First-principles data

* Al$_{3}$W$_{2}$ in No. 83: MS-B86bl calculated energy gap 0.0 eV
* YCo2Ge2 in I4/mmm: MACE-MPA-0 (machine-learned potential) (remark: without LO-TO splitting) top zone-centre optical mode 273 1/cm
* magnesium pyrovanadate in No. 12, under biaxial strain of -1% in the (100) plane: EV93 calculated lowest direct bandgap 2.924 eV
* Li2Sn2Se3 in C2/m: TPSS calculated energy gap 0.2 eV
* Ni$_{5}$Hf in No. 65, under biaxial strain of -3% in the (100) plane: LDA (remark: doubtful: the average over energy may be far from the value at the Fermi level itself, and can even change the other way) density of states within about 0.2 eV of the Fermi energy 0.944 states/eV per atom
* tetragonal PbTiO3 in P4mm, +2% uniaxial strain along [100]: DD-r²SCANH calculated energy gap 3.3 eV
* Sn$_{3}$GeO$_{8}$ in No. 115: r2SCAN total (electronic + ionic) dielectric constant 15
* CaTaVO6 in Cm: PBEsol polycrystalline transverse sound velocity 2.067 km s⁻¹, Debye temperature derived from elastic moduli 269.0 K